DFT results

Within DFT-HSE06, a neutral vacancy on the Ga sublattice (site 1 of 3) in Y₂CoNi₃Ga₄ in P-4m2 (30-atom cell, from the pure elements) (remark: doubtful: it includes the strain energy of another functional's geometry) is found to have a defect formation energy of 1.85 eV.
The (11-20) surface of Zr2ZnN in R-3m (6.5 Å film) was studied in DFT-HSE06, where its computed band gap Eg equals 0.00 eV.
Within r2SCAN+D3(BJ)-ATM, CdSc2In in C2/m is found to have a DOS within ~0.4 eV of EF of 0.707 states/eV per atom.
Se substituting for W in CaWO4 in I41/a (25% Se) was studied in DFT-HSE06, where its unit-cell parameter a equals 5.221 Å, its cell parameter along the c axis equals 11.47 Å, its avg. dopant–NN distance (4 neighbors) equals 1.645 Å and its atomic volume change ΔΩ/Ω0 equals -1.006 %.